DFT results

1. Sr-Hg-Mg compound SrHg₂Mg₂ in #139: hybrid DFT (HSE06) computed band gap Eg 0.00 eV